With r²SCAN, we obtain for Zr2TiPd4Sb4 [I-42m] a highest polar LO phonon frequency of 238 cm⁻¹. Calculations on SrGeV2O8 [C2/c] (600 K) with r²SCAN yield a frequency at which the normalised accumulated lattice thermal conductivity reaches 50% of 56 cm⁻¹ and a frequency at which the normalised accumulated lattice thermal conductivity reaches 90% of 397 cm⁻¹. Calculations on p-type carriers in GaF3 [Cmcm] with HSE06 with spin–orbit coupling (remark: The holes are so heavy that they may hop rather than move in bands, which the calculation assumes) yield a 900 K Seebeck coefficient when doped to 1e+18 carriers per cubic centimeter of 900 μV/K, a 900 K Seebeck coefficient when doped to 1e+19 carriers per cubic centimeter of 702 μV/K, a 900 K Seebeck coefficient when doped to 1e+20 carriers per cubic centimeter of 504 μV/K and a 900 K Seebeck coefficient when doped to 1e+21 carriers per cubic centimeter of 308 μV/K. With HSE06 with spin–orbit coupling, we obtain for electrons in PN2H [P212121] a 300 K Seebeck coefficient when doped to 1e+18 carriers per cubic centimeter of -502 μV/K, a 300 K Seebeck coefficient when doped to 1e+19 carriers per cubic centimeter of -310 μV/K, a 300 K Seebeck coefficient when doped to 1e+20 carriers per cubic centimeter of -160 μV/K and a 300 K Seebeck coefficient when doped to 1e+21 carriers per cubic centimeter of -54 μV/K.